Simulation summary

Task: estimate the DFT (r2SCAN) result for interstitial F in a stack of amorphous HfO2 and amorphous SiO2 between TiN(001) electrodes with 1.7 more O per nm² (2.6 Å inside the electrode from interface 1 (with the amorphous HfO2), 8.6×10¹³ per cm²) (remark: one site in one model).
Answer: length of the F atom's shortest bond, to Ti 2.010 Å and Bader charge of the F atom -0.83 e